TM run on BaPtGaSnGe (Aem2) (remark: doubtful: it includes the strain energy of another functional's geometry) finished: ΔE_f = -0.7 eV per atom
r²SCAN run on La5Ag2Sn (I4/mcm), neutral La vacancy (14-fold site), 32-atom cell, from the pure elements finished: E_f = 1.3 eV
rVV10 run on InSbTe3 (Pnma, no. 62), 2D form, 3L finished: electron affinity (EA) = 4.7 eV
r²SCAN run on GeSiC (I-4m2) finished: volume = 14 Å3/atom
r²SCAN run on Ta2CuAl5 (P4/mmm), Mn substituting for Cu, 1 in 4 finished: unit-cell edge length a = 3.815 angstrom, c-axis length = 8.521 angstrom, average distance from the dopant site to its 12 nearest neighbors = 2.784 angstrom, relative change in volume per atom = 0.244 %
r²SCAN run on BaTeI (Immm, no. 71) finished: directionally averaged hole effective mass (harmonic mean) = 1.331 m₀
PBEsol run on Mg8Si3GeO16 (Pm, no. 6) finished: directionally averaged hole effective mass (harmonic mean) = 2.139 m₀, energy relative to the composition-weighted average of Mg2SiO4 and Mg2GeO4 in their Pnma forms = 2.308 meV/atom
Stillinger-Weber (force field) run on HgCd2Te3 (Cmc21, no. 36) finished: bulk modulus B = 43 GPa
PBEsol run on AlPdMgBa (R3m, no. 160) finished: ΔE_f = -0.4 eV per atom
mBEEF run on Ir3Ru3V2 (P-6m2, no. 187), neutral Ru vacancy (Vac_Ru), 24-atom supercell, referenced to the pure elements (remark: doubtful: it includes the strain energy of another functional's geometry) finished: E_f = 2.5 eV
HSE06 run on orthorhombic perovskite bismuth indate (Pna21, no. 33) finished: calculated energy band gap = 4.2 eV
PET-OMat-S (machine-learned potential) run on CrNbCN (P4/mmm), P substituting for N, 1 in 8 finished: energy of substitution = 1.7 eV
PBEsol run on AuPd2V (R3m, no. 160), (11-20)-oriented surface, 5.5 Å thick layer finished: specific surface energy = 1.8 J/m²
r²SCAN run on Y2CuAl3 (Cm), (010) surface, 4.4 Å film finished: specific surface energy = 1.4 J/m²
HSE06 run on ZnAuLa2Si2 (P-6m2, no. 187), neutral Si vacancy (V_Si) (next to 3 Zn), 24-atom supercell, referenced to the pure elements (remark: doubtful: it includes the strain energy of another functional's geometry) finished: E_f = 2.5 eV
r2SCAN+D3(BJ) run on Ag2Pd5Sc (I4/mmm, no. 139), (100)-oriented surface, 4.0 Å thick layer finished: specific surface energy = 1.9 J/m²
HSE06 run on vanadium diboride (P-3m1, no. 164), F on the B site (F_B), site fraction 1/36 finished: density of electronic states g(E) within roughly 0.4 eV on either side of the Fermi level = 0.300 states/eV per atom
HSE06 run on Cu3AsS4 (P-43m, no. 215), Te on the Cu site (Te_Cu), site fraction 1/12 finished: density of electronic states g(E) within roughly 0.4 eV on either side of the Fermi level = 0.129 states/eV per atom
HSE06 run on triiron silicide (P63/mmc, no. 194), (0001)-oriented surface, 8.1 Å thick layer (remark: doubtful) finished: electron work function = 4.8 eV
r²SCAN run on Zr2MnIn2Se6 (C2/m, no. 12) finished: highest spin magnetic moment among all atomic sites = 4.385 μ_B
rMS-RPBEl run on Al2CuCo2 (I4/mmm, no. 139) finished: magnetic moment per atom = 0.5 μB per atom
PBEsol run on Fe4RuV5 (P4/mmm, no. 123), (101)-oriented surface, 8.5 Å thick layer (remark: doubtful) finished: specific surface energy = 3.1 J/m²
PET-OMat-S (machine-learned potential) run on TiNb2Ta3C6 (P-1, no. 2), neutral C vacancy (V_C) (next to 3 Nb and 3 Ta), 24-atom supercell, referenced to the pure elements finished: E_f = 0.2 eV
HSE06 run on Zn3S2Te (Imm2, no. 44) finished: unit-cell edge length a = 4.011 angstrom, lattice constant b = 12.03 angstrom, c-axis length = 5.643 angstrom, ρ = 4.732 g/cm³, ⟨d_NN⟩ = 2.399 angstrom, shortest interatomic contact = 2.356 angstrom